Computed values

- monolayer WSTe stacked on monolayer W0.25Mo0.75Te2: HSE06 with r2SCAN's spin-orbit shift theoretical band gap of W0.25Mo0.75Te2 1.33 eV, theoretical band gap of WSTe 1.65 eV